DFT results

| Compound | Space group | Case | Functional | Remark | Result | measured |
|---|---|---|---|---|---|---|
| Mo3Ta5 intermetallic | P4/mmm, #123 | - | LDA (VWN) | - | density of states within about 0.2 eV of the Fermi level 0.846 states/eV per atom | - |
| BaMg2Ag4 | I4/mmm | - | HSE06 | - | density of states within about 0.2 eV of the Fermi level 0.230 states/eV per atom | - |
| CoAu4Cu3 | Pmmm | - | HISS | doubtful: it relaxed to a cell whose proportions differ from the given one's by over 8% | density of states within about 0.2 eV of the Fermi level 0.213 states/eV per atom; spin polarisation near the Fermi level 2.22 %; largest spin moment on one atom 2.481 μB | - |
| La3SnN2 | I4/mmm | at 1 GPa | r2SCAN | - | density of states within about 0.2 eV of the Fermi level 0.496 states/eV per atom | - |
| NiTaMo4 intermetallic | Cmmm, #65 | - | AM05 | - | density of states within about 0.2 eV of the Fermi level 1.139 states/eV per atom | - |
| HfMnRhCo intermetallic | F-43m, #216 | - | r2SCAN | - | density of states within about 0.2 eV of the Fermi level 0.316 states/eV per atom; mean Fermi velocity 4.746 10⁵ m/s; spin polarisation near the Fermi level 67.50 %; shear modulus (Hill average) 68.88 GPa; Young's modulus (Hill average) 182.3 GPa; elastic constant C11 229.0 GPa | - |
| dimanganese nitride (Mn2N) | Pnnm, #58 | (001) plane strained biaxially by +1% | r2SCAN | - | density of states within about 0.2 eV of the Fermi level 0.414 states/eV per atom; spin polarisation near the Fermi level 17.10 %; largest spin moment on one atom 2.688 μB; energy relative to the unstrained cell 2.686 meV/atom; mean in-plane stress, positive in tension 4.383 GPa | unstrained Mn2N (ξ-Fe2N type, Pbcn): ordered moment = 1.4 μB (for Mn, 230 K, neutron diffraction) |
| C3HfNTa4 | Cm, #8 | ε_[100] = +0.5%, uniaxial | MVS | - | density of states within about 0.2 eV of the Fermi level 0.405 states/eV per atom | - |
| FePtNi intermetallic | Amm2, #38 | - | TM | - | density of states within about 0.2 eV of the Fermi level 0.689 states/eV per atom; spin polarisation near the Fermi level -59.25 %; largest spin moment on one atom 2.933 μB | - |
| calcium copper zinc selenide CaCuZn2Se4 | I-42m, #121 | - | AM05 | - | density of states within about 0.2 eV of the Fermi level 0.971 states/eV per atom | - |
| Hf2MnRh | P4/mmm | - | PBEsol | - | density of states within about 0.2 eV of the Fermi level 0.297 states/eV per atom; shear modulus (Hill average) 79.59 GPa; Young's modulus (Hill average) 210.0 GPa; elastic constant C11 331.3 GPa; elastic constant C12 122.0 GPa; elastic constant C13 124.2 GPa | - |
| Fe2NiZnN | P4/mmm | - | PBEsol+SOC | - | density of states within about 0.2 eV of the Fermi level 0.755 states/eV per atom; largest spin moment on one atom 1.820 μB; largest orbital moment on one atom, in size 0.012 μB | - |
| magnesium tantalum oxide Mg2TaO3 | P-3m1, #164 | - | LDA | - | density of states within about 0.2 eV of the Fermi level 0.142 states/eV per atom | - |
| gold tin antimonide AuSnSb | P3m1, #156 | - | r2SCAN | - | density of states within about 0.2 eV of the Fermi level 0.428 states/eV per atom; mean Fermi velocity 11.49 10⁵ m/s; shear modulus (Hill average) 18.58 GPa; Young's modulus (Hill average) 50.67 GPa; elastic constant C11 79.46 GPa; elastic constant C12 44.76 GPa | - |
| Ir2CoNiAl4 intermetallic | P4mm, #99 | - | r2SCAN | - | density of states within about 0.2 eV of the Fermi level 0.250 states/eV per atom; spin polarisation near the Fermi level 22.10 %; largest spin moment on one atom 0.901 μB | - |
| ScRhSnAl4 intermetallic | P4/mmm, #123 | (100) plane strained biaxially by +1% | PBEsol | - | density of states within about 0.2 eV of the Fermi level 0.353 states/eV per atom; energy relative to the unstrained cell 2.464 meV/atom; mean in-plane stress, positive in tension 2.146 GPa | - |
| CoGePd3Si3 | Pm, #6 | - | r2SCAN+rVV10 | - | density of states within about 0.2 eV of the Fermi level 0.260 states/eV per atom | - |
| zirconium tritelluride (ZrTe3) | P4/nmm, #129 | - | r2SCAN | doubtful | density of states within about 0.2 eV of the Fermi level 0.636 states/eV per atom | - |
| FeIr2PdTi2Tl2 | P-4m2, #115 | - | LDA | - | density of states within about 0.2 eV of the Fermi level 0.454 states/eV per atom | - |
| Mo2Sb3 | R-3c | - | OFR2 | - | density of states within about 0.2 eV of the Fermi level 0.986 states/eV per atom | - |
| platinum dialuminide (PtAl2) | I4/mmm, #139 | - | mTASK | - | density of states within about 0.2 eV of the Fermi level 0.202 states/eV per atom; mean Fermi velocity 10.56 10⁵ m/s | - |
| tantalum niobium indium boride TaNbInB | P-3m1, #164 | lattice fixed to that of TaNbInC | MGGAC | - | density of states within about 0.2 eV of the Fermi level 0.213 states/eV per atom | - |
| neodymium copper silicide NdCuSi | P4/nmm, #129 | - | AM05+U+SOC | - | density of states within about 0.2 eV of the Fermi level 0.543 states/eV per atom; largest spin moment on one atom 2.916 μB; largest orbital moment on one atom, in size 3.253 μB | - |
| Zn2GaMg intermetallic | Pmma, #51 | - | r2SCAN | - | density of states within about 0.2 eV of the Fermi level 0.294 states/eV per atom | - |